Simulation summary

Formula	Case	Theory	Remark	Cl 2p3/2 core ionization energy (relative to the vacuum level of the surface with no adsorbate, calibrated using one experimental peak) [eV]
α-cristobalite SiO2(101) with 4.9 Q³ silanols/nm²	Cl atom (in ClHSSb; bonded to Sb) of the adsorbed product of the step O-SbCl2* + H2S → O-SbCl(SH)* + HCl (earlier: SbCl3 binds at O-H and loses Cl as HCl), adsorbate coverage of 0.61 per nm²	r2SCAN ΔSCF on r2SCAN+rVV10 geometries	its lab check passed, but had no case like this; the product may have lower forms; less sure, as electrons probably drifted into a level that the hole pulls down	204.76
Si0.5Ge0.5(100)-(2×1) with the dangling bond of every dimer atom saturated by one Cl	surface Cl atom (bonded to Si; 1.2 Å below the adsorbate-free surface's top heavy atom) beside intact adsorbed pyridine, adsorbate coverage of 0.82 per nm²	HSE06 ΔSCF on r2SCAN+rVV10 geometries	one random arrangement of the alloy; a bond of the surface opens	203.51
silicon (100) surface (2×1) whose dimers each carry one hydrogen atom and one OH group, with all the groups on the same side of the row	Cl atom (in Cl2Si; bonded to Si; one of 2 alike) of reacted SiCl2 (turned into Cl2HOSi (with OH from the slab, on Si)), adsorbate coverage of 0.85 per nm²	PBEsol ΔSCF on r2SCAN+rVV10 geometries	its lab check passed, but had no case like this; the surface is metastable, as it has a lower form; other products may be lower	204.10
aminated monoclinic HfO2(001), with 3.8 bridging NH2 and 3.8 bridging OH per nm²	Cl atom (bonded to B; accepting an H bond from N; one of 2 alike) of intact adsorbed BCl3, coverage 0.95 per nm²	PBEsol ΔSCF on r2SCAN+rVV10 geometries	its lab check passed, but had no case like this; the surface is metastable, as it has a lower form	203.52